Calculated properties

We ran r2SCAN on Sr2HfNbO6 in P4/mmm and found that its V/N is 13.5 Å^3/atom.
We ran LDA on orthorhombic CdO<sub>2</sub>Zn in Pmn2<sub>1</sub>, no. 31 (remark: doubtful: it includes the strain energy of another functional's geometry) and found that its E<sub>f</sub> is -1.38 eV atom⁻¹.
When a 2D form of BiSbSe<sub>2</sub>Te (+2% biaxial strain in its plane) is calculated with PBEsol, the energy difference ΔE with respect to the unstrained lattice is 5.397 meV atom⁻¹ and the mean in-plane stress (σ<sub>xx</sub> + σ<sub>yy</sub>)/2 (negative in compression) is 1.524 N/m.
We ran rSCAN on Ge3Sn3N8 in R-3m and found that its calculated VBM–CBM gap is 0.92 eV.